Simulation summary

| crystal | symmetry | system | functional | remark | strain component in the direction normal to (001) [%] |
|---|---|---|---|---|---|
| tetragonal Tl₂ZnF₄ | I4/mmm, #139 | +1% isotropic strain within the (001) plane | HSE06 | - | -0.783 |
| tetragonal Co₃Al₄ | I4/mmm, #139 | +0.75% isotropic strain within the (001) plane | PBEsol | - | -0.859 |
| tetragonal BaPdSiGe₂ | I4mm, #107 | +2.25% isotropic strain within the (001) plane | r2SCAN | - | -1.761 |
| tetragonal CaCuFeGe₂ | I4̄m2, #119 | +2.4% isotropic strain within the (001) plane | PBEsol | not the ground state | -2.204 |
| tetragonal Hf₂FePtSb₂ | I4̄2d, #122 | -2.4% isotropic strain within the (001) plane | HSE06 | - | 1.905 |
| tetragonal Ta₄CrW₃N₄ | I4mm, #107 | +3% isotropic strain within the (001) plane | r2SCAN | - | -1.991 |
| TiNbSn2As2 | P4mm | +1.5% biaxial strain in the (001) plane | r2SCAN | - | -0.666 |
| LaCoNb2O7Br | P4/mmm | -1.5% biaxial strain in the (001) plane | r2SCAN | - | 1.361 |
| tetragonal ScU₃Cu₈Si₈ | I4mm, #107 | +3% isotropic strain within the (001) plane | PBEsol | - | -3.681 |
| Fe4CoPd2Ni | I4/mmm | +1.2% biaxial strain in the (001) plane | PBEsol | - | -1.396 |
| V6MoFe | P4/mmm | +1.6% biaxial strain in the (001) plane | r2SCAN | - | -1.372 |
| tetragonal HfTe | P4/nmm, #129 | +3.6% isotropic strain within the (001) plane | r2SCAN+D3(BJ) | - | -4.015 |
| tetragonal PdNiSn₂ | P4mm, #99 | +3% isotropic strain within the (001) plane | r2SCAN | - | -1.494 |
| K6ZnCdH10 | I-42m | -1% biaxial strain in the (001) plane | r2SCAN | - | 0.665 |
| tetragonal HfTiZr₄Si₄ | P4/m, #83 | -2% isotropic strain within the (001) plane | r2SCAN | - | 1.710 |
| FeCo2Ni | I-4m2 | +0.8% biaxial strain in the (001) plane | PBEsol | - | -0.989 |
| tetragonal Nb₅MoCo₄ | P4/mmm, #123 | -0.5% isotropic strain within the (001) plane | r2SCAN | - | 0.472 |
| tetragonal Al₃Sc₂In₂N₇ | I4/mmm, #139 | +1.5% isotropic strain within the (001) plane | r2SCAN | - | -1.151 |
| tetragonal InSe (indium monoselenide) | I4/mmm, #139 | +0.5% isotropic strain within the (001) plane | r2SCAN | - | -0.244 |
| V8Ta | I4/mmm | -0.75% biaxial strain in the (001) plane | r2SCAN | - | 0.782 |
| tetragonal TiNbN₂ | P4/mmm, #123 | +0.8% isotropic strain within the (001) plane | r2SCAN | - | -0.356 |
| tetragonal TiTa₄Fe₅ | P4/mmm, #123 | -2.4% isotropic strain within the (001) plane | PBEsol | - | 2.634 |
| VNbWRu3 | P4mm | -0.8% biaxial strain in the (001) plane | r2SCAN | - | 0.921 |
| tetragonal TaNi₆Cd | P4/mmm, #123 | -3% isotropic strain within the (001) plane | r2SCAN | - | 3.718 |
| LaNd2SnO | P4/mmm | +1% biaxial strain in the (001) plane | PBEsol | - | -0.592 |
| tetragonal HfWO₄ | P4/nmm, #129 | +1% isotropic strain within the (001) plane | r2SCAN | - | -0.485 |
| tetragonal ZnAc₂O₄ | I4/mmm, #139 | +1% isotropic strain within the (001) plane | HSE06 | - | -0.819 |
| Hf4CoNi3Ge4 | I-42m | +1% biaxial strain in the (001) plane | r2SCAN | - | -0.757 |
| tetragonal Mn₄FePtNi₄ | P4mm, #99 | -0.8% isotropic strain within the (001) plane | PBEsol | - | 1.517 |
| tetragonal ScPt₅In₂ | I4/mmm, #139 | -1.5% isotropic strain within the (001) plane | r2SCAN | - | 1.854 |
| Gd2BiO2 | I4/mmm | +1% biaxial strain in the (001) plane | PBEsol | - | -0.700 |
| tetragonal LuVNO | P4/mmm, #123 | +1.5% isotropic strain within the (001) plane | HSE06 | - | -0.449 |